First-principles data

compound  space group  case  theory  mean outward relaxation of the nearest neighbours around the defect [angstrom]  largest displacement of a host atom [angstrom]
Al3Ru2  I4/mmm  V_Al^{×} center (next to 6 Al and 8 Ru), 45-atom supercell  r2SCAN meta-GGA  -0.011  0.083
O3-NaCoO2  R-3m  neutral Co vacancy, 28-atom cell  DFT (PBEsol)  0.214  0.228
PtHfS4  C2/m  V_Hf^{×} center, 36-atom supercell  r2SCAN+D3(BJ)  -0.380  0.767
Al5GaAs6  C2/m  Ga_Al^{×} center (site 3 of 3), 36-atom supercell  DFT (PBE)  0.031  0.052
WMo3Te8  P-6m2  neutral W-on-Te antisite (site 3 of 4), 36-atom cell  rVV10  -0.177  0.177
ordered TaWGe1.5Si2.5  Pm  Ge_Si^{×} center (site 4 of 5), 24-atom supercell  r2SCAN meta-GGA  0.022  0.030
Nb2Ti2CN3  Cmmm  neutral Ti vacancy, 32-atom cell  DFT (PBEsol)  0.053  0.136
ordered Hf0.5Zr0.5N  P-6m2  V_N^{×} center, 36-atom supercell  DFT (PBEsol)  0.038  0.082